With r2SCAN+rVV10, we obtain for BaH$_{2}$BO$_{3}$(OH) (space group P2$_{1}$) a density of 4.21 g/cm³, an energy above competing phases of 20 meV/atom and a cohesive energy of 5.06 eV/atom.
With r²SCAN, we obtain for barium arsenate (space group R-3m) an electronic permittivity by r2SCAN of 3.29.